compound & symmetry & case & method & remark & result \\
\hline
second transition state of Ga-O bond cleavage in the Ga2O3 cluster model GaF2(H2O)-OGa(OH)2(H2O) by H2O2 in aqueous solution, the O-O bond of H2O2 retained & - & 3 further explicit waters, etchant at 1 mol/L, a path on which the metal first binds the new group; at this point: Ga-O breaks & B3LYP-D4/C-PCM & - & imag. freq. (abs. value) 78 cm-1 \\
amorphous Ga-Zn oxide (Ga:Zn = 1:2) & - & O atom (bonded to 2 Ga and 1 Zn; 2.81 Å from the defect) at an O vacancy (charge +2; the missing O was bonded to 1 Ga and 3 Zn; nearest metals Zn at 2.5 Å, Zn at 2.7 Å, Zn at 2.8 Å, Zn at 2.9 Å and Ga at 3.0 Å) & r²SCAN & such values missed their lab check; a learned potential made the glass; includes a lasting rearrangement of the glass; the sign means little, as η is near 1 & ¹⁷O quadrupole coupling constant (C_Q) 4.70 MHz; quadrupole asymmetry parameter η 0.99 \\
Si0.5Ge0.5(100)-(2 × 1) with singly H-capped dimer atoms and 0.8 × 10¹⁴ cm⁻² of added O & - & recoil ejection of SiO from the surface, single trajectory, E_recoil = 10.31 eV, SiO with its bridging ligands kicked collectively along the outward normal, 3 Si–Ge + 1 O–Si bonds to the surface, Si depth 2.83 Å below the top atom, cell area 1.22 nm², 0 K & r2SCAN molecular dynamics & - & maximum substrate atom displacement at the moment of SiO escape 1.69 Å \\
am-Ga2O3 & - & Ga atom (neighbours O at 1.82, 1.84 and 1.88 Å; H at 1.58 Å; nearest metal Ga at 3.03 Å; 1.58 Å from the defect) at an O vacancy holding one H (charge +1; as H on metal; the missing O was bonded to 3 Ga; nearest metals Ga at 1.7 Å, Ga at 1.9 Å, Ga at 2.3 Å, Ga at 3.0 Å and Ga at 3.7 Å) & r²SCAN & such values missed their lab check; a learned potential made the glass & ⁷¹Ga NMR quadrupolar coupling parameter C_Q -11.3 MHz; quadrupole asymmetry parameter η 0.71 \\
the aqueous cleavage of the Ti-O bond of Ti(OH)3-OTi(OH)3 (a cluster model of TiO2) by F⁻ & - & 4 further explicit waters, etchant at 1 mol/L, a path on which the metal first binds the new group & ωB97M-V/C-PCM//B3LYP-D4 & this method missed its lab check; the change with temperature is unreliable; the metal has fewer neighbors than in many solids, so may react far more easily than its film; the metal may hold too few waters; ωB97M-V's barriers on metals are below measured ones; forms with a further bridge, which can be much lower, were left out & log10(k_Eyring/s⁻¹) per bond at 80 °C with 1 mol/L etchant 6.8 \\
OH⁻-induced splitting of ScCl2(H2O)-NHSc(OH)2(H2O) (ScN model cluster) at its Sc–N bond under aqueous conditions & - & 3 additional explicit water molecules, 1 M etchant, hydrolysis & PBE0-D3(BJ)/SMD//B3LYP-D4 & this method missed its lab check; the metal has fewer neighbors than in many solids, so may react far more easily than its film; the metal may hold too few waters; ωB97M-V's barriers on metals are below measured ones; forms with a further bridge, which can be much lower, were left out & Gibbs free energy barrier at 25 °C (largest rise from the reactants or any preceding minimum) 55.8 kJ/mol; log10(k_Eyring/s⁻¹) per bond at 25 °C with 1 mol/L etchant 3.0 \\
gaseous MnCp(CO)(OH2)⁻ & - & quartet, in loosely held pieces, anion of: aqua(carbonyl)(cyclopentadienyl)manganese & ωB97X-D3(BJ) & - & E_ZPE 3.099 eV \\
Ge(100) 2×1 with each dimer OH-capped on one atom and H-capped on the other, the OH-capped atoms all on the same side of the row, and 0.8 F per nm² substituted for OH & - & simulation cell with a 1.28 nm² cross-section parallel to the surface & r2SCAN+rVV10 & - & initial mean Bader charge of surface Ge later bonded to 1 added F 0.65 e; mean QTAIM (Bader) atomic charge of surface Ge in the modified surface, 1 added F attached 0.66 e; dbb(Ge–Ge), mean over intact back bonds, before modification, surface Ge bonded to 1 added F 2.469 Å; mean interatomic distance along intact Ge–Ge back bonds in the modified surface, for surface Ge binding 1 added F 2.468 Å \\
isolated Ru adatom at the A step of stepped Ru(0001), the step having a square microfacet and Co in every third edge site & - & - & GGA-PBEsol & functionals disagree on its spin; the added element's arrangement is assumed & E(step foot) − E(terrace) -1.134 eV \\
layered hexagonal GaN alloyed with In (8.33% of the cation sublattice), flat layers imposed & - & epitaxial constraint: wurtzite-phase (0001), biaxial strain -3%, single quasirandom configuration, Ga44In4N48 & GGA-PBEsol & not checked against measurements & ΔE vs. wurtzite film 646.9 meV per formula unit \\
bare (110)-oriented tantalum surface & - & Si atom (in C3H9Si; bonded to 3 C, and to 3 Ta of the surface) of reacted SiHMe3 (split into C3H9Si (on Ta) and H (on Ta)), coverage 0.81 × 10¹⁴ cm⁻² & r2SCAN+rVV10 & other products may be lower & minimum Si–C bond length 1.89 Å; Si-C bond length (max) 1.93 Å; shortest Si–Ta bond length to the surface 2.75 Å; Si-Ta bond length to surface (max) 2.78 Å; height above the topmost non-hydrogen atom of the adsorbate-free surface 2.3 Å \\
amorphous indium gallium zinc oxide with an atomic ratio of In:Ga:Zn = 4:2:3 & - & In atom (bonded to 6 O; 3.69 Å from the defect) at an O vacancy with one H 3.7 Å away (charge -1; as H on metal; the missing O was bonded to 1 In, 1 Ga and 2 Zn; the metals nearest to the vacant site are Zn at 1.6 Å, In at 2.0 Å, In at 2.2 Å, Zn at 2.3 Å and Ga at 3.0 Å) & r²SCAN & such values missed their lab check, which had only other elements; a learned potential made the glass; it may ionize in a larger cell; metals trap two of the electrons, and in HSE06 such forms are almost never as stable as charge +1; the sign means little, as η is near 1 & quadrupole coupling constant C_Q of ¹¹⁵In 103 MHz; quadrupole asymmetry parameter η 0.94 \\
2H-MoS2 & P63/mmc & C on S's site next to Re on Mo's site, 2H polytype, at the measured lattice, charge +1, atom: Mo with 1 C at 2.01 Å and 5 S at 2.41 to 2.44 Å, 2.0 Å from the defect & PBEsol ΔSCF on r2SCAN geometries & such values missed their lab check, which had only other elements & change in molybdenum 3d binding energy from its perfect-crystal value 0.28 eV \\
am-In2O3 & - & O atom (bonded to 3 In; 2.64 Å from the defect) at interstitial H (charge -1; as H on metal; nearest metals In at 1.7 Å, In at 2.2 Å, In at 2.6 Å, In at 2.8 Å and In at 2.9 Å) & r²SCAN & such values missed their lab check; a learned potential made the glass; usually not the lowest form at this charge & ¹⁷O quadrupole coupling constant (C_Q) 3.39 MHz; quadrupole asymmetry parameter η 0.49 \\
α-quartz silicon dioxide & - & nearest-neighbor Zr_Si–Zr_Si pair, charge +1, spin 1/2, about C1 symmetry, nucleus: Zr with 6 O at 1.90 to 2.83 Å, part of the defect, 2.17 Å from the atom with the most spin & r2SCAN on HSE06 geometries & - & e²qQ/h (⁹¹Zr) -61.9 MHz; spin density integrated over the atom's Voronoi cell -0.021 electrons \\
amorphous In-Ga-Zn oxide (In:Ga:Zn = 2:1:3) & - & O atom (bonded to 1 Ga and 4 Zn; 2.67 Å from the defect) at interstitial H (charge -1; as H on metal; nearest metals Zn at 1.6 Å, Zn at 1.7 Å, Ga at 2.5 Å, Zn at 2.5 Å and Ga at 3.0 Å) & LAK on r2SCAN geometries & such values missed their lab check; a learned potential made the glass; usually not the lowest form at this charge & ¹⁷O quadrupole coupling constant (C_Q) -1.02 MHz \\